Q: What does r²SCAN give for Ba₂PdP₂O₈ [#12]?
A: The enthalpy of formation is -2.64 eV atom⁻¹.

Q: What does r²SCAN give for MgSiP2 [Pna21]?
A: The enthalpy of formation is -0.52 eV atom⁻¹.

Q: What does r²SCAN give for NaBS₂O₈ [#13]?
A: The enthalpy of formation is -1.76 eV atom⁻¹.

Task: estimate the r²SCAN result for Cu₂K₃HP₄O₁₄ [#2].
Answer: enthalpy of formation -2.11 eV atom⁻¹

Q: What does r²SCAN give for BaLaCuS3 [Pnma]?
A: The enthalpy of formation is -2.00 eV atom⁻¹.

Q: What does r²SCAN give for WO₃ [#204]?
A: The enthalpy of formation is -2.27 eV atom⁻¹.
Measurements on WO3 (monoclinic, P21/c) find a formation enthalpy of -842.7 kJ/mol (298 K).

Task: estimate the r²SCAN result for Ga₃RuY [#221].
Answer: enthalpy of formation -0.63 eV atom⁻¹

Q: What does r2SCAN+rVV10 give for W2MoSe6 [P3m1]?
A: The enthalpy of formation is -0.65 eV atom⁻¹.

Q: What does r²SCAN give for SnAu₄P₁₀ [#160]?
A: The enthalpy of formation is -0.13 eV atom⁻¹.

Q: What does r2SCAN+rVV10 give for K2NaBP2 [C2/m]?
A: The enthalpy of formation is -0.53 eV atom⁻¹.

Q: What does r²SCAN give for CaGa2P2 [P63/mmc]?
A: The enthalpy of formation is -0.81 eV atom⁻¹.

Task: estimate the r2SCAN+rVV10 result for matlockite-type BiOCl.
Answer: enthalpy of formation -1.50 eV atom⁻¹
Experiment gives it a formation enthalpy of -87.3 kcal/mol (298 K).